Calculated properties

a-InGaZnO (In:Ga:Zn = 2:1:2), Ga atom (bonded to 4 O; 3.54 Å from the defect) at interstitial H (charge -1; as H on metal; nearest metals In at 1.8 Å, In at 2.2 Å, Ga at 2.7 Å, Zn at 2.8 Å and Ga at 2.9 Å); HSE06 on r2SCAN geometries (remark: such values missed their lab check; a learned potential made the glass; usually not the lowest form at this charge); quadrupole coupling C_Q of ⁷¹Ga -8.5 MHz
a-InGaZnO (In:Ga:Zn = 1:4:1), Ga atom (bonded to 4 O; 2.53 Å from the defect) at interstitial H (charge -1; as H on metal; nearest metals Ga at 1.7 Å, Zn at 1.9 Å, Ga at 2.5 Å, Ga at 2.6 Å and Ga at 3.2 Å); HSE06 on r2SCAN geometries (remark: such values missed their lab check; a learned potential made the glass; usually not the lowest form at this charge); quadrupole coupling C_Q of ⁷¹Ga -25.2 MHz
amorphous Ga-Zn oxide (Ga:Zn = 2:1), Ga atom (bonded to 4 O; 2.63 Å from the defect) at an O vacancy holding one H (charge +1; as H on metal; the missing O was bonded to 2 Ga and 1 Zn; nearest metals Ga at 2.1 Å, Zn at 2.4 Å, Ga at 2.5 Å, Ga at 2.6 Å and Zn at 3.2 Å); HSE06 on r2SCAN geometries (remark: such values missed their lab check; a learned potential made the glass); quadrupole coupling C_Q of ⁷¹Ga 19.2 MHz
amorphous Ga2O3, Ga atom (bonded to 5 O; 3.83 Å from the defect) at interstitial H (charge -1; as H on metal; nearest metals Ga at 1.6 Å, Ga at 2.8 Å, Ga at 2.9 Å, Ga at 3.0 Å and Ga at 3.2 Å); HSE06 on r2SCAN geometries (remark: such values missed their lab check; a learned potential made the glass; usually not the lowest form at this charge); quadrupole coupling C_Q of ⁷¹Ga 22.0 MHz
amorphous In-Ga-O with In:Ga = 1:2, Ga atom (bonded to 5 O at 1.86 to 2.06 Å) (the higher in coupling of 2 such), pristine structure from quench run 8; r2SCAN with semicore states (remark: such values missed their lab check; a learned potential made the glass); quadrupole coupling C_Q of ⁷¹Ga -10.5 MHz
amorphous Ga-Zn oxide (Ga:Zn = 1:1), Ga atom (bonded to 4 O at 1.82 to 1.88 Å) (the 2nd highest in coupling of 3 such), defect-free, quenched sample 4; r2SCAN with semicore states (remark: such values missed their lab check; a learned potential made the glass); quadrupole coupling C_Q of ⁷¹Ga 11.6 MHz
amorphous Ga-Zn oxide (Ga:Zn = 5:1), Ga atom (bonded to 5 O at 1.88 to 2.04 Å), defect-free, quenched sample 7; r2SCAN with semicore states (remark: such values missed their lab check; a learned potential made the glass; the sign means little, as η is near 1); quadrupole coupling C_Q of ⁷¹Ga 31.8 MHz
amorphous In-Ga-O with In:Ga = 1:5, Ga atom (bonded to 4 O at 1.81 to 1.86 Å) (the lower in coupling of 2 such), pristine structure from quench run 8; r2SCAN with semicore states (remark: such values missed their lab check; a learned potential made the glass); quadrupole coupling C_Q of ⁷¹Ga 17.9 MHz
a-InGaZnO (In:Ga:Zn = 3:1:1), Ga atom (bonded to 4 O at 1.81 to 1.86 Å), pristine structure from quench run 8; LAK on r2SCAN geometries (remark: such values missed their lab check; a learned potential made the glass; the sign means little, as η is near 1); quadrupole coupling C_Q of ⁷¹Ga 11.4 MHz
amorphous In-Ga-Zn oxide (In:Ga:Zn = 3:2:1), Ga atom (bonded to 4 O; to 5 O without the defect; 2.07 Å from the defect) at an O vacancy (charge +2; the missing O was bonded to 1 In and 2 Ga; nearest metals Ga at 1.9 Å, Ga at 2.1 Å, In at 2.1 Å, In at 3.3 Å and Ga at 3.5 Å); r2SCAN meta-GGA (remark: such values missed their lab check; a learned potential made the glass; includes a lasting rearrangement of the glass); quadrupole coupling C_Q of ⁷¹Ga -17.5 MHz; field-gradient asymmetry η 0.41
a-InGaZnO4 cooled at a rate of 3 × 10¹² K/s, Ga atom (bonded to 4 O; 2.78 Å from the defect) at an O vacancy with one H 2.9 Å away (charge -1; as H on metal; the missing O was bonded to 3 In; the metals nearest to the vacant site are In at 1.9 Å, In at 1.9 Å, In at 2.0 Å, Zn at 2.9 Å and Ga at 3.5 Å); HSE06 on r2SCAN geometries (remark: such values missed their lab check; a learned potential made the glass; metals trap two of the electrons, and in HSE06 such forms are almost never as stable as charge +1; includes a lasting rearrangement of the glass); quadrupole coupling C_Q of ⁷¹Ga 16.8 MHz
a-InGaZnO (In:Ga:Zn = 1:3:2), Ga atom (bonded to 5 O; to 4 O without the defect; 3.33 Å from the defect) at an O vacancy (charge 0; the missing O was bonded to 1 In and 2 Ga; nearest metals Ga at 1.8 Å, In at 1.8 Å, Ga at 2.8 Å, Ga at 3.3 Å and Zn at 3.3 Å); HSE06 on r2SCAN geometries (remark: such values missed their lab check; a learned potential made the glass); quadrupole coupling C_Q of ⁷¹Ga -12.6 MHz